Simulation summary

TiRuAgAl (space group I-4m2), (100) surface, 7.5 Å film by HSEsol -> N(E) within ~0.2 eV of E_F 0.387 states/eV per atom